At the DFT (r2SCAN) level, a neutral O vacancy (site 4 of 4) in HfTiSi2O8 in P3 (36-atom cell, from the pure elements) shows an E_f of 5.95 eV.
At the DFT (r2SCAN) level, the (001) facet of SrLaAu3 in Cmcm (9.1 Å film) shows a γ_surf of 0.89 J m-2.